Calculated properties

Ti4VFe3 (space group P4/mmm); r2SCAN; mean atomic volume 13.4 Å³ per atom
Tl3Sc(AsO4)2 (space group P-3m1); r2SCAN; VB1–VB2 splitting 0.00 eV
Zr4MoIn3 (space group P4/mmm); r2SCAN; n(Zr 4d) per atom summed over filled states 3.1; occupied Zr 4d band centre relative to EF -1.82 eV; n(Mo 4d) per atom summed over filled states 5.4; occupied Mo 4d band centre relative to EF -1.76 eV; n(In 5s) per atom summed over filled states 1.1; occupied In 5s band centre relative to EF -6.22 eV
Sc4Pt2Ga (space group R-3m); r2SCAN; elastic tensor component C11 158 GPa; elastic tensor component C12 96.5 GPa; elastic tensor component C13 77.3 GPa; elastic tensor component C33 153 GPa; elastic tensor component C44 49.6 GPa; elastic tensor component C14 -0.2 GPa
SrCa7Mn7TiO21 (space group P1); r2SCAN+U; magnetization 0.50 T; degree of spin polarisation at the Fermi energy 100 %
Nb4SnB3 (space group P63/mmc); r2SCAN; DOS at the Fermi level 0.23 per eV per atom
Rb2KBiBr6 (space group P21/c); r2SCAN+rVV10; abs(CQ) for K 0.903 MHz; maximum potassium nuclear quadrupole resonance (NQR) frequency 0.456 MHz; electric field gradient (EFG) Vzz at bismuth nuclei 3.23 ×10²¹ V/m²; EFG asymmetry parameter η at the Bi site 0.47; abs(CQ) for Bi 33.0 MHz; maximum bismuth nuclear quadrupole resonance (NQR) frequency 5.40 MHz
GdCoSi3 (space group I4mm); r2SCAN; n(Si 3p) per atom summed over filled states 2.7; occupied Si 3p band centre relative to EF -4.18 eV
Zn7Ga4Al (space group P-3m1); r2SCAN; n(Al 3p) per atom summed over filled states 2.7; occupied Al 3p band centre relative to EF -4.52 eV
NbFeCo (space group Imma); r2SCAN; Nb 4d partial density of states at the Fermi level per eV per Nb atom 1.07; Fe 3d partial density of states at the Fermi level per eV per Fe atom 0.55; Co 3d partial density of states at the Fermi level per eV per Co atom 0.64
Li3PmSc2S6 (space group C2/m); r2SCAN; shortest Li–S distance 2.57 angstrom; shortest Sc–S distance 2.60 angstrom; shortest Pm–S distance 2.77 angstrom
CsNa2Sn2Cl7 (space group Imm2); r2SCAN+rVV10; chlorine 3p band centre (filled states only, valence band top at zero) -3.59 eV
CaLaAu4Zn2 (space group P4/mmm); r2SCAN; N(EF) with SOC 0.44 per eV per atom
Pd8Cu2Sn (space group C2/m); r2SCAN; mean atomic volume 14.7 Å³ per atom
Ca4Ni3Ga (space group Pmm2); r2SCAN; elastic tensor component C11 84.2 GPa; elastic tensor component C12 28.0 GPa; elastic tensor component C13 33.5 GPa; elastic tensor component C22 65.6 GPa; elastic tensor component C23 34.4 GPa; elastic tensor component C33 58.4 GPa
Ga2Te2S (space group Cc); r2SCAN+rVV10; VB1–VB2 splitting 0.51 eV